Simulation summary

Formula & Symmetry & Case & Functional & Remark & Result \\
\hline
Si & - & substitutional Au next to substitutional C (Au_Si–C_Si), lowest-energy configuration for each charge state & DD-r2SCAN & - & transition level ε(1+/0) measured from the VBM 0.24 eV; linear pressure coefficient of ε(+1/0) − E_VBM -1 meV/GPa; pressure derivative of the (+1/0) level depth below the conduction-band minimum -16 meV/GPa \\
clean W(110) surface & - & surface W atom (bonded to 10 W, and to P of the adsorbate; level with the adsorbate-free surface's top heavy atom; one of 3 alike) beside reacted PCl3 (split into P (on W) and 3 × Cl (on W)), 0.88 nm⁻² coverage & PBEsol ΔSCF on r2SCAN+rVV10 geometries & its lab check passed, but had no case like this; other products may be lower & W 4f7/2 binding energy (referenced to the Fermi level, calibrated to one measured line) 31.22 eV; W 4f7/2 core-level shift with respect to the substrate line -0.17 eV \\
the reaction MoCl4* + Al* → MoCl3* + AlCl* on Mo(110) precovered with 14.3 Al per nm² & - & 1.12 nm² cell & harmonic transition-state theory on RPBE//rev-vdW-DF2 & it may split as it lands; the barrier may be too low, as DFT didn't follow the whole path; may be too fast, as any rise to the separated fragments isn't counted & log₁₀(k_1/s⁻¹), forward step, per site with θ = 1 for each adsorbed reactant, T = 200 °C 7.8; log₁₀(k_1/s⁻¹), forward step, per site with θ = 1 for each adsorbed reactant, T = 300 °C 8.8; log₁₀(k_1/s⁻¹), forward step, per site with θ = 1 for each adsorbed reactant, T = 400 °C 9.4 \\
(111)-oriented bixbyite Y2O3 with a clean surface & - & reaction YCl3(THF)* + THF(g) → YCl3(THF)2* at a top Y atom (originally bonded to 5 O), periodic surface cell, 1.94 nm² in area & ωB97M-V//r2SCAN+rVV10 & not checked against measurements; a state may be metastable & reaction energy of the ligand uptake step -0.66 eV \\
amorphous In-Ga-Zn-O (In:Ga:Zn = 2:1:2) & - & O atom (bonded to 2 In and 2 Zn at 1.94 to 2.17 Å), non-defective cell, melt-quench realization 5 & LAK on r2SCAN geometries & such values missed their lab check; a learned potential made the glass & C_Q (e²qQ/h) of ¹⁷O -1.85 MHz \\
isolated Sc atom on defective free-standing ML 1T-TiS2 (one V_S, upper S sublayer) & - & - & RPBE on r2SCAN+rVV10 geometries & the same calculation in r2SCAN+rVV10 missed its lab check; a lower state that displaces an atom of the sheet isn't counted & E_b at the lowest-energy site, relative to the free atom (positive = bound) 5.12 eV; ΔE_min (ref. adatom on pristine sheet) 0.42 eV \\
bare GaAs(110) & - & surface As atom (bonded to H and 3 Ga; 0.6 Å below the adsorbate-free surface's top heavy atom) beside the adsorbed product of the step N2H4 → NHNH2* + H* (N2H4 dissociates at a bond to H), coverage 0.74 per nm² & PBEsol ΔSCF on r2SCAN+rVV10 geometries & its lab check passed, but had no case like this; its calibration, in a metal, may not carry over; the product may have lower forms & As 3d5/2 binding energy (referenced to the vacuum level of the adsorbate-free surface, calibrated to one measured line) 46.20 eV \\
lattice diffusion of Re in Rh & - & - & GGA-PBEsol & the same calculation in r2SCAN missed its lab check & relative energy of substitutional Re, referenced to the most stable Re state there 0.00 eV \\
outdiffusion of oxygen at the PtSi(011) surface with Si termination & - & with b < a < c, O loading of 1.3 atoms/nm², from the most stable site in the first 2.37 Å beneath the surface out to the most stable surface site & rev-vdW-DF2 + harmonic transition-state theory & not checked against measurements; metastable, as a structure with a displaced host atom lies lower; the saddle leads to a state with a displaced host atom & lg(k/s⁻¹) at 200 °C 0.9; lg(k/s⁻¹) at 300 °C 3.0; lg(k/s⁻¹) at 400 °C 4.5 \\
reaction of Si(NHSiH3)(NH2)2-NHSiH3 (Si3N4 cluster model) with two HF in water to break the Si–N bond & - & associative reaction path, 1 M etchant as a preformed complex, 3 added explicit waters & r2SCAN-D4/SMD//B3LYP-D4 & this method missed its lab check & G_rel of the 3rd intermediate (adduct, T = 25 °C, zero at isolated reactants) -99.5 kJ mol⁻¹; Gibbs free energy of the fourth transition state (H transfer) relative to the separated reactants at 25 °C -70.3 kJ mol⁻¹; free energy of the adduct INT4 relative to the isolated reactants at 25 °C -66.9 kJ mol⁻¹; Gibbs energy of the hydrogen-transfer transition state TS5 referenced to infinitely separated reactants at 25 °C -68.0 kJ mol⁻¹; ΔG of the fifth intermediate (adduct) vs. separated reactants at 25 °C -66.3 kJ mol⁻¹; ΔG(TS6, Si–N cleavage) vs. separated reactants at 25 °C -53.7 kJ mol⁻¹ \\
argutite (GeO2) & - & substitutional N impurity at the O site next to a substitutional N impurity at the O site (N_O–N_O), charge 0, spin 1, about C2h symmetry, nucleus: O with 3 Ge at 1.88 to 1.90 Å, 2.69 Å from the atom with the most spin, mean of 4 alike & DD-PBE0 on HSE06 geometries & - & isotropic hyperfine interaction with the oxygen-17 nucleus -0.83 MHz; anisotropic ¹⁷O hyperfine coupling constant b (A∥ = a + 2b) -1.16 MHz; electric quadrupole interaction constant eQV_zz/h of O-17 7.82 MHz; site spin magnetisation (Voronoi-cell integration) 0.011 electrons \\
antimonselite (Sb2Se3) & - & substitutional Au impurity at the Sb site (Au_Sb), at the 4c position, 6 × Se at ⟨d⟩ = 2.95 Å & r2SCAN+rVV10 & the spin is unsure & number of unpaired electrons in the +4 charge state 0.0; number of unpaired electrons in the 0 charge state 0.0; number of unpaired electrons in the -1 charge state 1; number of unpaired electrons in the -2 charge state 0.0; Au local moment for q = -1 (PAW sphere) 0.20 Bohr magnetons \\
ZnTe & F-43m & in shear on (111) along [-1-12], other stresses relaxed & r²SCAN & this method missed its lab check & ideal shear strength (ISS) taken as the first peak in true stress 6.63 GPa; τ_ideal/G 0.331 \\
ferroelectric LiNbO3 & R3c & H at an interstitial site (H_i) & DD-RSH-CAM & a lower state may be missing; not checked against measurements & transition level ε(1+/0) measured down from the CBM 1.05 eV \\
amorphous In-Ga-Zn-O (In:Ga:Zn = 2:3:1) & - & O atom (bonded to 1 In, 1 Ga and 1 Zn; 3.19 Å from the defect) at an O vacancy with one H 3.0 Å away (charge -1; as H on metal; the missing O was bonded to 2 Ga and 1 Zn; the metals nearest to the vacant site are Zn at 1.8 Å, In at 2.0 Å, In at 2.5 Å, Ga at 3.3 Å and Ga at 3.5 Å) & LAK on r2SCAN geometries & such values missed their lab check; a learned potential made the glass; metals trap two of the electrons, and in HSE06 such forms are almost never as stable as charge +1; includes a lasting rearrangement of the glass & C_Q (e²qQ/h) of ¹⁷O 5.09 MHz \\
amorphous InZnO_x (In/Zn = 5/1) & - & O atom (neighbours In at 2.10 Å (which has 5 O), In at 2.12 Å (5 O), In at 2.33 Å (6 O), Zn at 2.46 Å (5 O)), pristine structure from quench run 2, 1 eV line broadening, absolute energy scale set by the measured peak of ZnO & r2SCAN with half a core hole & not checked against measurements; a learned potential made the glass & maximum cross-section σ_max of the 1st of 3 O K-edge absorption peaks 1.38 Mb; absolute height of the 2nd of 3 peaks in the oxygen K-edge absorption spectrum 0.81 Mb; O K-edge absorption cross section at the 3rd of 3 peaks 0.45 Mb \\
Re & P6_3/mmc & N hopping between interstitial positions & r²SCAN & this method missed its lab check on diffusivities & activation barrier for 3D migration neglecting zero-point vibrational energy 1.96 eV; ZPE-corrected migration barrier for 3D diffusion 1.93 eV \\
x = 1.5 composition of a-SiOₓ modeled by Si44O66 & - & reaction Si-O + NH3 → Si-NH2 + H-O of one molecule with one Si-O bond, attack on Si bonded to 3 O and 1 Si, at one 1.64 Å bond chosen for a low-energy TS, the leaving O linking 2 Si at 141° & r2SCAN+rVV10 & barely checked against measurements; the glass is a bond-switching model; probably about 0.2 eV too low, to judge by coupled cluster on molecules & energy of the activated complex relative to the free gas and the bare glass 0.53 eV; ΔE‡ relative to the molecule's lowest minimum beside the bond 1.04 eV \\
CH3CHCH2* → CH3CHCH* + H* step on a θ-CuAl2(101) slab with mixed Al/Cu termination & - & - & optB88-vdW//rev-vdW-DF2 & the same calculation in rev-vdW-DF2 missed its lab check & activation energy (E_a) relative to the adsorbed reactant state 1.09 eV; TS energy vs. gas-phase reactant 0.61 eV \\
monoclinic ZrO2 & - & substitutional Tc impurity at the Zr site (Tc_Zr), charge -1, spin 1, about C1 symmetry, nucleus: O with 3 Zr at 2.13 to 2.25 Å and 1 Tc at 2.22 Å, 2.22 Å from the atom with the most spin & HSE & - & p-projected spin magnetization within the atom's PAW sphere 0.010 electrons \\
O vacancy with added H near the Si4O5N2/Si(001) interface & - & 4.7 Å into the a-Si4O5N2 from interface 1 & HSE & one site in one model & integrated spin density in charge state 0 1 Bohr magnetons; minimum bond length at the H atom (H–Si bond), charge state 0 1.459 angstrom; partial charge of the hydrogen atom from intrinsic atomic orbitals, charge state 0 -0.15 e; largest Hirshfeld atomic magnetic moment, on Si, in charge state 0 0.64 Bohr magnetons \\
non-crystalline HfO2 on top of a single MoS2 monolayer & - & O vacancy with added F (charge +1; 1.0 Å into the amorphous HfO2 from the interface; nearest its centre are F at 0.0 Å, Hf at 2.1 Å and Hf at 2.2 Å) in a stack & PBEsol on HSE06+D3(BJ) geometries & atoms' shifts narrowly missed their lab check; one small model of the interface & defect-induced ΔE_B(O 1s) (initial state, one atom 3.8 Å from the defect center, higher of 2 distinct values there) 0.38 eV; initial-state shift in the 1s binding energy of one oxygen atom caused by the defect centered 4.0 Å away 0.16 eV \\
amorphous In-Ga-Zn-O (In:Ga:Zn = 1:2:1) & - & O atom (neighbours Ga at 1.85 Å (which has 4 O), Zn at 1.92 Å (4 O), In at 2.06 Å (4 O); 3.03 Å from the defect) at an O vacancy (charge 0; the missing O was bonded to 1 In, 1 Ga and 1 Zn; nearest metals Ga at 1.7 Å, Zn at 1.7 Å, In at 2.9 Å, Ga at 3.1 Å and Ga at 3.2 Å), 1 eV broadening applied, energy calibrant: measured ZnO peak & r2SCAN with half a core hole & such values missed their lab check; a learned potential made the glass; includes a lasting rearrangement of the glass & photon energy at which the O K-edge absorption cross section first reaches 0.25 Mb 531.59 eV; intensity-weighted mean energy of the O K-edge absorption (528–548 eV) 538.77 eV; X-ray absorption peak energy E_p (O K edge, 1st of 3 peaks) 534.4 eV; O K-edge absorption peak energy (2nd of 3 peaks) 537.3 eV; oxygen K-edge NEXAFS peak position (3rd peak out of 3) 544.6 eV \\
amorphous In-Ga-Zn oxide (In:Ga:Zn = 1:3:2) & - & Zn atom (bonded to 4 O; 3.66 Å from the defect) at an O vacancy holding one H (charge -1; as H on metal; the missing O was bonded to 2 Ga and 1 Zn; nearest metals Ga at 1.5 Å, Ga at 1.6 Å, Zn at 2.0 Å, Ga at 3.5 Å and Zn at 3.5 Å) & LAK on r2SCAN geometries & such values missed their lab check; a learned potential made the glass; metals trap two of the electrons, and in HSE06 such forms are almost never as stable as charge +1 & ⁶⁷Zn quadrupole coupling C_Q (eQV_zz/h) -26.2 MHz \\